Simulation summary

Compound & Space group & Theory & net spin moment [μB/atom] \\
\hline
NaUSiO5 & C2/c & r2SCAN+U & 0.00 \\
FePd$_{13}$ & C2/m & DFT-r2SCAN & 0.57 \\
Mg$_3$Sc$_2$Y & P4/mmm & DFT-r2SCAN & 0.05 \\
Cs3Na2PuBr9 & P-3m1 & r2SCAN+rVV10 & 0.00 \\
CuMnZr$_6$ & I4/mmm & DFT-r2SCAN & 0.28 \\
Cr$_2$FeN & Cmcm & DFT-r2SCAN & 0.00 \\
GeSc$_2$Zn$_3$ & Pmm2 & DFT-r2SCAN & 0.02 \\
Pu$_2$Rb$_3$ScTe$_6$ & C2/m & r2SCAN+rVV10 & 0.00 \\
Ba4AuGa & P4/mmm & r2SCAN+rVV10 & 0.17 \\
O$_7$Rh$_2$Sc$_2$ & Fd-3m & DFT-r2SCAN & 0.18 \\
C$_3$Co$_3$Nb$_2$V$_4$ & C2/c & DFT-r2SCAN & 0.18 \\
F$_4$NpO$_2$Rb$_2$ & C2/m & r2SCAN+U & 0.11 \\
AlCoFeSe$_4$ & P4$_1$22 & DFT-r2SCAN & 0.00 \\
W5Mo6Cr & Immm & DFT-r2SCAN & 0.02 \\
BaIr$_2$Sr$_3$ & C2/m & r2SCAN+rVV10 & 0.01 \\
Fe$_3$Nb$_4$Si$_5$ & Amm2 & DFT-r2SCAN & 0.00 \\
C$_9$H$_3$FMn$_2$O$_6$ & C2/c & r2SCAN+rVV10 & 0.00 \\
AgAuLa$_4$ & P4/mcc & DFT-r2SCAN & 0.00 \\
Ca$_5$Sr$_3$ & Cmmm & DFT-r2SCAN & 0.09 \\
CrFeMo & R-3m & DFT-r2SCAN & 0.46 \\
Zn2CrTa2O8 & P-1 & r2SCAN+U & 0.00 \\
GeNiO$_3$ & Pmma & r2SCAN+U & 0.00 \\
CrMnTiW & F-43m & DFT-r2SCAN & 0.20 \\
F$_5$Li$_3$Mn & P-1 & r2SCAN+U & 0.00 \\